Simulation summary

| formula | system | theory | remark | result |
|---|---|---|---|---|
| net ALD reaction Pt(PF₃)₄(g) + 1/2 Si₂H₆(g) → PtSi(s) + 3/2 H₂(g) + 4 PF₃(g) | - | ωB97M-V with measured sublimation enthalpies and rev-vdW-DF2's formation energy of the solid | this method missed its lab check | change in enthalpy on reaction, ΔH, at 298 K -0.16 eV |
| Ge–Si bond cleavage in GeH₂(SiH₃)-SiH₃ (a cluster model of SiGe) by HF together with H₃O⁺ in aqueous solution | direct mechanism with no adduct intermediate, 3 additional explicit waters, preformed etchant complex at 1 mol/L | ωB97M-V/SMD//B3LYP-D4 | this method missed its lab check; ωB97M-V's barriers for Ge and SiGe are far above those from measured etch rates | gas-phase electronic contribution to the activation free energy at 25 °C 239.3 kJ mol⁻¹; continuum solvation component of the Gibbs free energy barrier at 25 °C -61.1 kJ mol⁻¹; ZPE contribution to ΔG‡ at 25 °C 8.7 kJ mol⁻¹; thermal enthalpy contribution to the Gibbs free energy of activation at 25 °C 0.8 kJ mol⁻¹; activation entropy term −TΔS‡ at 25 °C 51.4 kJ mol⁻¹ |
| CH2N(CH2)CH2C(CH2)O adsorbed on Cu(111) | - | optB88-vdW//rev-vdW-DF2 | the same calculation in rev-vdW-DF2 missed its lab check | reaction energy of formation from gaseous CH₄, H₂O, NH₃ and H₂ 6.56 eV |
| fluorosilicate glass (SiOF) with 7 atomic percent fluorine (model composition Si₃₆F₈O₆₈) | reaction Si-F + HBr → Si-Br + HF of one molecule with one Si-F bond, for a single site chosen for its low-energy product, bond length 1.58 Å, the Si under attack bound to 1 F and 3 O and the departing F to 1 Si | rev-vdW-DF2 on r²SCAN+rVV10 geometries | barely checked against measurements; the glass is a bond-switching model; probably about 0.2 eV too low, to judge by coupled cluster on molecules | barrier height ΔE‡ relative to the infinitely separated molecule and glass 1.34 eV; energy barrier relative to the most stable pre-reaction complex at the bond 1.74 eV |